Calculated properties

Calculations on the (001) ordered PbS0.5Te0.5 surface [C2/m, monoclinic] (14.3 Å film) with r²SCAN yield an E_vac − E_VBM of 4.20 eV.
Calculations on the (001) VTiGe surface [P4/nmm, tetragonal] (7.0 Å film) with PBEsol+DMFT yield a largest persistent d-electron local moment in the paramagnet of 0.647 Bohr magnetons, a largest unscreened (instantaneous) d-shell local moment of 1.875 Bohr magnetons and a quasiparticle mass renormalization of 1.567.
With HSE, we obtain for a (110)-oriented film of AgIr2Mg3 (about 11 Å thick (on the ordered crystal's own axes), with Cu for the outermost Ag) a DOS near E_F (about ±0.2 eV) of 0.260 states/eV per atom.
Calculations on Ge_Ru^{0} in Ru3WGe4 [R3, rhombohedral] (32-atom cell) with GGA-PBEsol yield a DOS near E_F (about ±0.4 eV) of 0.575 states/eV per atom.
Calculations on the (100) PdSr2 surface [I4/mcm, tetragonal] (14.9 Å film) with r²SCAN yield a surface energy of 0.36 J/m2.
With r²SCAN, we obtain for the (101) surface of LaCoAs2 [P4/nmm] (10.9 Å film) (remark: doubtful: the cells may be in different spin or electronic states, so their differences needn't come from the stated change) a DOS near E_F (about ±0.2 eV) of 0.452 states/eV per atom, a spin polarization near E_F of 10.21 % and a maximum local spin moment of 1.046 Bohr magnetons.
With GGA-PBEsol, we obtain for Al_La^{0} in Al2La6O [Fm-3m, cubic] (36-atom cell) a DOS near E_F (about ±0.4 eV) of 1.050 states/eV per atom.
With SCAN, we obtain for Pt4Zr3 [R-3, rhombohedral] a DOS near E_F (about ±0.4 eV) of 0.557 states/eV per atom.
With HSE, we obtain for Zr_Y in Ga3Cu4PtY2 [P-4m2, tetragonal] (1 in 8) a DOS near E_F (about ±0.4 eV) of 0.430 states/eV per atom.
Calculations on ReRb2Br6 [Fm-3m, cubic] with DFT-LDA (remark: not the ground state) yield a magnetic moment per atom of 0.33 μ_B/atom.
Calculations on the (001) Ni2Mn3 surface [P4/mmm, tetragonal] (7.6 Å film) with r²SCAN yield a magnetic moment per atom of 2.59 μ_B/atom.
With GGA-PBEsol, we obtain for the (10-11) Sn4AgCo2 surface [R-3m, rhombohedral] (10.7 Å film) a DOS near E_F (about ±0.2 eV) of 0.767 states/eV per atom.